## •C≡Si3 defect near the Al₂O₃/4H-SiC(0001) interface, 0.9 Å into the 4H-SiC from interface 2, the C face, (000-1), of 4H-SiC against Al2O3, total charge 0, reaction: C• + H2 → C-H + H
r²SCAN+rVV10 results
remark: one path at one site in one model; the released atom ends up bonded, not free; the start is hardly a minimum; the same calculation in HSE06 missed its lab check
energy of the initial state relative to the neutral dangling bond alone and H2 in the gas: 0.77 eV

## cubic diamond (C), Al_C, charge +1, spin 1, about C3v symmetry, nucleus: C with 4 C at 1.50 to 1.56 Å, 1.5 Å from the atom with the most spin, mean of 6 alike
DD-PBE0 on HSE06 geometries results
remark: probably depends on the cell's size
isotropic ¹³C hyperfine coupling a: -3.19 MHz
axial ¹³C hyperfine coupling b (A∥ = a + 2b): 1.72 MHz
net spin on the atom (in its Voronoi cell): 0.023 electrons

## Si (Fd-3m), ordered alloy with As on 1 of 8 Si sites, neutral Si7As cell of symmetry P-43m, in tension along [111], other stresses relaxed
r2SCAN meta-GGA results
strain energy (at 15% tensile strain): 151.5 meV/atom
strain energy (at 17.5% tensile strain): 194.4 meV/atom
strain energy (at 20% tensile strain): 238.7 meV/atom
strain energy (at 22.5% tensile strain): 283.5 meV/atom
strain energy (at 25% tensile strain): 327.7 meV/atom

## NH₃ adsorbed on the Ru(101̄5) surface
detailed balance with unit sticking on RPBE//rev-vdW-DF2 results
remark: the same calculation in rev-vdW-DF2 missed its lab check on binding energies
log10 of the desorption rate constant in s⁻¹ (200 °C): 7.1
log10 of the desorption rate constant in s⁻¹ (300 °C): 8.4
log10 of the desorption rate constant in s⁻¹ (400 °C): 9.3

## exchange reaction TiBr₄(g) + AlH(CH₃)₂(g) → TiHBr₃(g) + Al(CH₃)₂Br(g)
ωB97X-D3(BJ) results
Ti-H distance (new bond in the first product): 1.65 Å
Ti-H Mayer bond order (new bond in the first product): 0.97
Hirshfeld charge on the Ti in the first product: 0.34 e
Al-Br distance (new bond in the second product): 2.27 Å
Al-Br Mayer bond order (new bond in the second product): 1.12
Hirshfeld charge on the Al in the second product: 0.55 e

## Hf₀.₅Zr₀.₅O₂ in space group Pca2₁ (No. 29), (001) film, in-plane biaxial strain +1%, a single quasi-random Hf₁₆Zr₁₆O₆₄ configuration
DFT (PBEsol) results
remark: not checked against measurements
mean static permittivity (at fixed strain): 25.4
static permittivity normal to the film (at fixed strain): 25.5
mean optical permittivity: 5.33
static permittivity along the long axis a (at fixed strain): 22.0
static permittivity along b (at fixed strain): 28.6
static permittivity along the polar axis c (at fixed strain): 25.5

## amorphous HfO2 with 6.7 OH per nm², (cyclopentadienyl)tris(dimethylamido)hafnium adsorbed on a full inhibitor layer of trimethoxy(propyl)silane (bound by Si(nPr)(OMe)3 + H* → SiC5H13O2* + CH4O; 2.5 per nm²), 1.19 nm² cell
HSE06-D3(BJ)//r²SCAN+rVV10 results
remark: not checked against measurements; one patch of a glass that a learned potential made
molecular adsorption energy (negative if bound): -0.73 eV

## alpha-quartz SiO2 (P3221), Ce on Si's site
r²SCAN with HSE06 band edges results
remark: less sure for a partly filled d or f shell; the carriers may be the host's own; a charge may not be stable; the host's gap may be too narrow; not checked against measurements
transition level above valence band (+1/0): 0.91 eV
transition level below conduction band (+1/0): 6.89 eV